Calculated properties

According to optB88-vdW//rev-vdW-DF2, the reaction Ru(acac)3* → Ru(acac)2* + acac* on Ru(0001) precovered with 1.3 acac per nm² (1.59 nm² cell, acac: acetylacetonate) (remark: the same calculation in rev-vdW-DF2 missed its lab check on clean surfaces' barriers; the barrier may be too high, as the path starts above the reactants' lowest state; DFT didn't follow the whole path; the clean surface's value is doubtful) has an energy of the transition state less that on the clean surface, both relative to the gas of 1.07 eV.
At the rev-vdW-DF2 level, the reaction MoCp(CO)2(NO)* → MoCp(CO)(NO)* + CO* on Mo(110) precovered with 1.7 (Cp) per nm² (1.75 nm² cell) (remark: this method missed its lab check on clean surfaces' barriers; the clean surface's value is doubtful) shows an energy of the transition state less that on the clean surface, both relative to the gas of -0.22 eV.
According to RPBE//rev-vdW-DF2, the elementary step HCOOH* → HCOO* + H* on CO-covered Rh(111) with 6.0 preadsorbed CO per nm² (1.01 nm² cell) (remark: the clean surface's value is doubtful) has an energy of the transition state less that on the clean surface, both relative to the gas of 0.18 eV.